Simulation summary

the gas-phase protolysis PtCl2(CO)2 + HI → PtClI(CO)2 + HCl | ωB97X-D3(BJ) | Pt-Cl distance (reacting bond in the first reactant): 2.28 Å | Pt-Cl Mayer bond order (reacting bond in the first reactant): 0.81 | Hirshfeld charge on the Pt in the first reactant: 0.33 e | H-I distance (reacting bond in the second reactant): 1.61 Å | H-I Mayer bond order (reacting bond in the second reactant): 0.99
transition state for the gas-phase protolysis reaction PtCl2(CO)2 + HCOOH → Pt(HCOO)Cl(CO)2 + HCl, reaction path with spin multiplicity 1 | ωB97X-D3(BJ) | Pt-Cl distance (breaking bond): 2.70 Å | Pt-Cl Mayer bond order (breaking bond): 0.35 | H-O distance (breaking bond): 1.05 Å | H-O Mayer bond order (breaking bond): 0.73 | Pt-O distance (forming bond): 2.13 Å | Pt-O Mayer bond order (forming bond): 0.34
reactant complex (RC) for the abstraction PtCl2(CO)2(g) + SiH3(g) → PtCl(CO)2(g) + SiH3Cl(g), S = 1/2 | ωB97X-D3(BJ) | Pt-Cl distance (bond that the reaction breaks): 2.30 Å | Pt-Cl Mayer bond order (bond that the reaction breaks): 0.77 | Si-Cl distance (bond that the reaction forms): 3.05 Å | Si-Cl Mayer bond order (bond that the reaction forms): 0.12
the gas-phase ligand exchange Pt(CH3)2(cod) + AlCl3 → Pt(CH3)(cod)Cl + Al(CH3)Cl2, cod: 1,5-cyclooctadiene | ωB97X-D3(BJ) | Pt-Cl distance (new bond in the first product): 2.31 Å | Pt-Cl Mayer bond order (new bond in the first product): 0.78 | Hirshfeld charge on the Pt in the first product: 0.39 e | Al-C distance (new bond in the second product): 1.93 Å | Al-C Mayer bond order (new bond in the second product): 1.13 | Hirshfeld charge on the Al in the second product: 0.56 e
gas-phase ligand-exchange TS for PtCl2(CO)2 + Zn(C2H5)2 → Pt(C2H5)Cl(CO)2 + Zn(C2H5)Cl, reaction path with spin multiplicity 1 | ωB97X-D3(BJ) | Pt-Cl distance (breaking bond): 2.44 Å | Pt-Cl Mayer bond order (breaking bond): 0.52 | Zn-C distance (breaking bond): 2.11 Å | Zn-C Mayer bond order (breaking bond): 0.69 | Pt-C distance (forming bond): 2.58 Å | Pt-C Mayer bond order (forming bond): 0.18
gas-phase ligand exchange Pt(acac)2 + SiH2Cl2 → Pt(acac)Cl + SiH2ClOC(CH3)(CHC(CH3)(O)), acac: acetylacetonate | ωB97X-D3(BJ) | Pt-Cl distance (new bond in the first product): 2.22 Å | Pt-Cl Mayer bond order (new bond in the first product): 0.96 | Hirshfeld charge on the Pt in the first product: 0.23 e | Si-O distance (new bond in the second product): 1.72 Å | Si-O Mayer bond order (new bond in the second product): 1.38 | Hirshfeld charge on the Si in the second product: 0.35 e
gaseous PtCl | PBE0-D3(BJ) (remark: spin-orbit coupling is treated only roughly) | Pt-Cl distance (centre to ligand): 2.141 Å | intrinsic atomic orbital charge on the central Pt: 0.27 e | Bader charge on the central Pt: 0.30 e
vapor-phase conversion of Pt(CH3)2(CO)2 and SiH2Cl2 into Pt(CH3)Cl(CO)2 and SiH2ClCH3 by exchange of ligands | ωB97X-D3(BJ) | Pt-Cl distance (new bond in the first product): 2.30 Å | Pt-Cl Mayer bond order (new bond in the first product): 0.77 | Hirshfeld charge on the Pt in the first product: 0.30 e | Si-C distance (new bond in the second product): 1.86 Å | Si-C Mayer bond order (new bond in the second product): 1.13 | Hirshfeld charge on the Si in the second product: 0.35 e
gas-phase protolysis Pt(CH3)2(cod) + HCl → Pt(CH3)(cod)Cl + CH4, cod: 1,5-cyclooctadiene | ωB97X-D3(BJ) | Pt-Cl distance (new bond in the first product): 2.31 Å | Pt-Cl Mayer bond order (new bond in the first product): 0.78 | Hirshfeld charge on the Pt in the first product: 0.39 e | H-C distance (new bond in the second product): 1.10 Å | H-C Mayer bond order (new bond in the second product): 1.00
reactant complex (RC) for the ligand-exchange reaction PtCl2(CO)2 + BH3 → PtHCl(CO)2 + BH2Cl in the gas phase, spin singlet | ωB97X-D3(BJ) | Pt-Cl distance (bond that the reaction breaks): 2.30 Å | Pt-Cl Mayer bond order (bond that the reaction breaks): 0.69 | B-H distance (bond that the reaction breaks): 1.21 Å | B-H Mayer bond order (bond that the reaction breaks): 0.97 | Pt-H distance (bond that the reaction forms): 3.57 Å | Pt-H Mayer bond order (bond that the reaction forms): 0.00
product complex (PC) for the ligand exchange PtCl2(CO)2(g) + AlH(CH3)2(g) → PtHCl(CO)2(g) + Al(CH3)2Cl(g), spin singlet | ωB97X-D3(BJ) | Pt-Cl distance (bond that the reaction breaks): 3.21 Å | Pt-Cl Mayer bond order (bond that the reaction breaks): 0.12 | Al-H distance (bond that the reaction breaks): 3.62 Å | Al-H Mayer bond order (bond that the reaction breaks): 0.00 | Pt-H distance (bond that the reaction forms): 1.57 Å | Pt-H Mayer bond order (bond that the reaction forms): 0.85
vapor-phase conversion of Pt(CH2CHCH2)2 and SiH2Cl2 into Pt(CH2CHCH2)Cl and SiH2ClCH2CHCH2 by exchange of ligands | ωB97X-D3(BJ) | Pt-Cl distance (new bond in the first product): 2.24 Å | Pt-Cl Mayer bond order (new bond in the first product): 0.94 | Hirshfeld charge on the Pt in the first product: 0.25 e | Si-C distance (new bond in the second product): 1.87 Å | Si-C Mayer bond order (new bond in the second product): 1.05 | Hirshfeld charge on the Si in the second product: 0.34 e